First-principles data

Calculations on AgSiTe2 (P21/c, No. 14) with r2SCAN+rVV10 yield a density of 5.50 g/cm³, a ΔE vs. competing phases of 7 meV/atom and an E_coh of 3.33 eV/atom.
Calculations on the (211) surface of LiAlSnSe4 (I-4) with r²SCAN yield an E_surf of 0.51 J m⁻².
With r2SCAN+rVV10, we obtain for Zn2SnO3(CO3) (P1, No. 1) an average volume per atom of 10.5 A^3/atom.
Calculations on Ti2Co3RhIn2 (P4/nmm) with GGA-PBEsol yield a heat of formation of -0.38 eV/atom.
With r²SCAN, we obtain for Mn3B (I-4) a calculated Eg of 0.00 eV.
Calculations on a (11-20)-oriented surface of V12Ni3Ga4N4S (R3, No. 146) (no spin) with r²SCAN yield an E_surf of 2.29 J m⁻².
With r²SCAN, we obtain for CaAlC2 (R-3m, No. 166) an average volume per atom of 14.1 A^3/atom.
Calculations on Bi2O3 (P-1) (no spin) with r2SCAN+rVV10 yield a density of 9.49 g/cm³ and an E_coh of 3.99 eV/atom. As measured, Bi2O3 (P21/c) has a cohesive energy of 1735.6 kJ/mol (298.15 K, enthalpy of atomisation at 298 K). As measured, Bi2O3 (bismite, P21/c) has a density of 9.37 g/cm³.
Calculations on Ca2Ni7 (R-3m, No. 166) with r²SCAN yield an incompressibility of 123 GPa.
Calculations on Sc2Ti2O7 (C2/m) with HSE yield a calculated Eg (direct) of 5.58 eV.
Calculations on Hf5Ti2B2 (Pmma) with r²SCAN yield a density of 10.79 g/cm³, a ΔE vs. competing phases of 33 meV/atom, an E_coh of 6.31 eV/atom and a total DOS at the Fermi energy of 0.50 per eV per atom.
With HSE, we obtain for CuScSiS4 (I-4, No. 82) a calculated Eg of 2.83 eV.
With PBEsol+DMFT at 600 K, paramagnetic, we obtain for zinc-blende manganese mononitride (F-43m, No. 216) (double counting: following, bands: pbesol, kelvin: 600) a paramagnetic DMFT band gap of 0.0 eV, a mass renormalisation factor within DMFT of 2.35, a DMFT Sommerfeld coefficient Cel/T per formula unit of 7.9 mJ/(mol K²), a largest screened local moment along one axis from paramagnetic DMFT of 1.06 μB and a largest equal-time local moment along one axis in DMFT of 2.21 μB.
Calculations on MnV11N6H2 (Pm, No. 6) with r²SCAN (remark: the magnetic order is undecided) yield a maximum on-site magnetic moment of 2.83 μB, a saturation magnetisation μ_0M_s of 0.19 T, an absolute value of the spin polarization at EF of 14 % and an energetic preference for ferromagnetism over the lowest-lying alternative ordering of 1 meV per magnetic atom.
With r2SCAN+rVV10, we obtain for CaMg3Cd2Bi4 (C2/m, No. 12) a calculated Eg of 0.00 eV.
With r²SCAN, we obtain for Cr2GaGe (P-4m2, No. 115) an average volume per atom of 15.2 A^3/atom.